We ran r²SCAN on NaC<sub>2</sub>O<sub>2</sub> [No. 12] (remark: doubtful) and found that its hole mass (harmonic mean over directions) is 2.950 m_e. When Cr<sub>6</sub>S [No. 162] is calculated with HSE06 (remark: without LO-TO splitting), the highest zone-center phonon frequency is 513 cm-1. When NaAgAlF<sub>6</sub> [No. 5] is calculated with r²SCAN (remark: without LO-TO splitting), the highest zone-center phonon frequency is 620 cm-1. We ran HSE06 on Sr<sub>2</sub>CrNbO<sub>6</sub> [No. 12] (at a pressure of 6 GPa) (remark: not the ground state) and found that its longest distance from O to its first shell of neighbours is 1.956 Å and its change in volume is -3.073 %.